{"formula": "BHI2* dissociation to BHI* + I* at the (111) surface of molybdenum", "xc": "r2SCAN+rVV10//rev-vdW-DF2", "remark": "the same calculation in rev-vdW-DF2 missed its lab check; the saddle is mainly another motion than the bond's breaking; a reactant or product has no intact minimum; further bonds break past the saddle", "activation barrier from the adsorbed reactant [eV]": 0.02, "energy of the transition state relative to the gas-phase reactant [eV]": -1.50}
{"formula": "the reaction Si2H6* → SiH3SiH2* + H* on Si-terminated CoSi2(111) precovered with 4.0 (Cp) per nm²", "case": "1.49 nm² cell", "xc": "r2SCAN+rVV10//rev-vdW-DF2", "remark": "the same calculation in rev-vdW-DF2 missed its lab check on clean surfaces' barriers; the layer has a lower arrangement that the search missed", "activation barrier from the adsorbed reactant [eV]": 1.03, "energy of the transition state relative to the gas-phase reactant [eV]": 0.62}
{"formula": "decomposition of surface-bound ZnCl2 to surface-bound ZnCl and Cl on Ru(0001) with 15.7 coadsorbed Zn atoms per nm²", "case": "1.02 nm² cell", "xc": "rev-vdW-DF2", "remark": "this method missed its lab check on clean surfaces' barriers", "activation barrier from the adsorbed reactant [eV]": 0.03, "reverse activation barrier from the separately adsorbed products [eV]": 0.17, "energy of the transition state relative to the gas-phase reactant [eV]": -0.89}
{"formula": "the reaction SiCl3F* → SiCl3* + F* on Si-terminated HfSi(210) (axes b < c < a)", "xc": "r2SCAN+rVV10//rev-vdW-DF2", "remark": "the same calculation in rev-vdW-DF2 missed its lab check; the path may rise further; only an estimate, as no saddle converged; further bonds break past the saddle", "activation barrier from the adsorbed reactant [eV]": 0.08, "energy of the transition state relative to the gas-phase reactant [eV]": -0.57}
{"formula": "reaction Rh(cod)(Cp)* → Rh(cyclo[CH2CH2CHCHCH2CHCHCH])(Cp)* + H* on Rh(211) precovered with 1.1 (Cp) per nm²", "case": "1.78 nm² cell, cod: 1,5-cyclooctadiene", "xc": "optB88-vdW//rev-vdW-DF2", "remark": "the same calculation in rev-vdW-DF2 missed its lab check on clean surfaces' barriers; an adsorbate's ring lies on the surface, and has nearly left its metal", "activation barrier from the adsorbed reactant [eV]": 0.76}
{"formula": "CH4* dissociation to CH3* + H* at the (100) surface of iridium", "xc": "r2SCAN+rVV10//rev-vdW-DF2", "remark": "the same calculation in rev-vdW-DF2 missed its lab check", "activation barrier from the adsorbed reactant [eV]": 0.27, "energy of the transition state relative to the gas-phase reactant [eV]": 0.07}
{"formula": "detachment of CH2CHCH2 from surface-bound Pt(CH2CHCH2), with both CH2CHCH2 and Pt staying adsorbed, on Pt(111)", "xc": "r2SCAN+rVV10//rev-vdW-DF2", "remark": "the same calculation in rev-vdW-DF2 missed its lab check", "activation barrier from the adsorbed reactant [eV]": 0.65}
{"formula": "decomposition of SiH4* to SiH3* + H* over silicon-terminated tetragonal MoSi2(112) with preadsorbed chlorine (4.8 atoms/nm²)", "case": "1.24 nm² cell", "xc": "r2SCAN+rVV10//rev-vdW-DF2", "remark": "the same calculation in rev-vdW-DF2 missed its lab check on clean surfaces' barriers; the saddle has no imaginary mode on a rigid slab", "activation barrier from the adsorbed reactant [eV]": 0.13, "energy of the transition state less that on the clean surface, both relative to the gas [eV]": -0.25}
{"formula": "dissociation of adsorbed AlH2I into AlHI* and H* on Al-terminated Ni2Al3(10-11)", "xc": "r2SCAN+rVV10//rev-vdW-DF2", "remark": "the same calculation in rev-vdW-DF2 missed its lab check", "activation barrier from the adsorbed reactant [eV]": 0.44, "energy of the transition state relative to the gas-phase reactant [eV]": -2.23}
{"formula": "dissociation of adsorbed CHCHCHCHC into CCHCHCHC* and H* on Si-terminated Mo5Si3(110)", "xc": "r2SCAN+rVV10//rev-vdW-DF2", "remark": "the same calculation in rev-vdW-DF2 missed its lab check", "activation barrier from the adsorbed reactant [eV]": 0.73}
{"formula": "Al–I bond scission in adsorbed Al(N(CH3)2)I on Al-terminated D023-ZrAl3(110), giving Al(N(CH3)2)* + I*", "xc": "r2SCAN+rVV10//rev-vdW-DF2", "remark": "the same calculation in rev-vdW-DF2 missed its lab check", "activation barrier from the adsorbed reactant [eV]": 0.49}
{"formula": "the reaction Ti(C6H6)2* → Ti(cyclo[CCHCHCHCHCH])(C6H6)* + H* on Si-terminated C54-TiSi2(111) precovered with 7.7 CH3 per nm²", "case": "1.82 nm² cell", "xc": "r2SCAN+rVV10//rev-vdW-DF2", "remark": "the same calculation in rev-vdW-DF2 missed its lab check on clean surfaces' barriers; the surface itself rearranges; the layer rearranges into a higher form than its reference, and a lower one may exist; the barrier may be too low, as DFT didn't follow the whole path", "activation barrier from the adsorbed reactant [eV]": 2.39, "energy of the transition state relative to the gas-phase reactant [eV]": 1.79}